SiF3-SnH3 + CH3C(O)OOH reaction in water (Si-Sn bond oxidation, cluster model of SiGeSn), explicit solvation by 3 extra waters, 1 molar etchant, oxidation in more than one elementary step by r2SCAN-D4/SMD//B3LYP-D4 (remark: this method missed its lab check) => free energy of the pre-reaction complex with respect to the isolated reactants at 25 °C 26.9 kJ mol⁻¹, ΔG‡(TS1) relative to separated reactants (Si–O formation + 2 H transfers, 25 °C) 25.9 kJ mol⁻¹, ΔG of the adduct intermediate with respect to the separate reactants at 25 °C 4.4 kJ mol⁻¹, Gibbs energy of the second transition state relative to the separated reactants (Sn-O forms, Si-Sn breaks, O-O breaks and 2 H transfers, 25 °C) -3.2 kJ/mol, free energy of the product complex with respect to the isolated reactants at 25 °C -464.2 kJ mol⁻¹
HNMe2 adsorbed on Ge(100)-(2×1), with one Cl on each dimer atom, adsorbed as the whole molecule, 0.78 per square nanometre by RPBE-D3//r2SCAN+rVV10 (remark: not checked against measurements) => E_ads (negative for stable adsorption) -0.29 eV
Hf-O bond breaking by HBr(aq) in HfO2 modeled as a Hf(OH)3-OHf(OH)3 cluster, pathway with the new ligand coordinating to the metal first, 3 additional explicit waters, preformed etchant complex at 1 mol/L by ωB97M-V/C-PCM//B3LYP-D4 (remark: this method missed its lab check; the change with temperature is unreliable; the metal has fewer neighbors than in many solids, so may react far more easily than its film; the metal may hold too few waters; ωB97M-V's barriers on metals are below measured ones; forms with a further bridge, which can be much lower, were left out) => log10 of the Eyring rate constant per bond (s⁻¹) at 80 °C and 1 M preassociated etchant 3.6
Sb_W defect in a free-standing 2H-WSe2 monolayer by r2SCAN+rVV10 (remark: a lower bound, as the guest's own compounds aren't counted; not checked against measurements) => neutral defect formation energy under W-rich conditions, with μ_Sb referenced to solid Sb 4.64 eV, neutral defect formation energy under Se-rich conditions, with μ_Sb referenced to solid Sb 3.02 eV
gaseous SiMe2(tBu), name: (tert-butyl)dimethylsilicon by CCSD(T)//ωB97X-D3(BJ) (remark: not checked against measurements) => vertical ionization energy 7.10 eV, adiabatic ionization energy (AIE) 6.12 eV, EA_v 0.44 eV, anion vertical electron detachment energy (VEDE) 1.55 eV
gaseous SnI3, name: tin triiodide by ωB97X-D3(BJ) => harm. freq. (mode 1/6, ascending) 48 cm⁻¹, harm. freq. (mode 2/6, ascending) 50 cm⁻¹, harm. freq. (mode 3/6, ascending) 70 cm⁻¹, harm. freq. (mode 4/6, ascending) 187 cm⁻¹, harm. freq. (mode 5/6, ascending) 233 cm⁻¹, harm. freq. (mode 6/6, ascending) 233 cm⁻¹
aqueous conversion of [In(C6H4O2)(OH)(H2O)3] (octahedral, singlet, ligand bound by 2 phenolic O) to [In(C6H4O2)(OH)(H2O)2] (trigonal bipyramidal, singlet, ligand bound by 2 phenolic O), balanced by liquid water; ligand, in any protonation state: catecholate by r2SCAN-D4/SMD//B3LYP-D4 with no outer waters (remark: not checked against measurements) => standard Gibbs energy difference (products − reactants) at 25 °C 17.9 kJ mol⁻¹
solid Zn4(OCH2tBu)4(Et)4, P42/n molecular crystal with 2 formula units in the primitive unit cell by rev-vdW-DF2 (remark: this method missed its lab check on differences between like compounds; melting and decomposition are ignored; this method overstates metal-organics' vapor pressures, on average over tenfold; a very soft mode may overstate the entropy and pressure; this functional's sublimation energies depend on the pseudopotentials) => log10 of the vapor pressure in Pa at 25 °C -7.7, log10 of the vapor pressure in Pa at 175 °C 0.6, log10 of the vapor pressure in Pa at 225 °C 2.2, log10 of the vapor pressure in Pa at 275 °C 3.6, T_sub(P_vap = 1 Torr) 494 K